DFT results

- Ta4Nb3V (P4/mmm): r2SCAN+SOC density of electronic states g(E) within roughly 0.4 eV on either side of the Fermi level 1.381 states/eV per atom